Computed values

1. Fe3RuSi4 [Im-3m]: LDA (remark: doubtful: the average over energy may be far from the value at the Fermi level itself, and can even change the other way) mean density of states in a window of roughly ±0.4 eV centred on EF 0.364 states/eV per atom
2. Ca5B3O9F [Cm], uniaxially strained by +0.75% along [010]: r2SCAN (remark: without LO-TO splitting) highest phonon wavenumber at q = 0 (without LO–TO splitting) 1339 cm^-1